Computed values

Within r2SCAN+rVV10 with HSE06 band edges, strontium metatantalate (101) grown on Ba3Nb2O8 (01-12) is found to have a band offset VBM(SrTa2O6) − VBM(Ba3Nb2O8) of 0.297 eV and a band offset CBM(SrTa2O6) − CBM(Ba3Nb2O8) of -1.09 eV.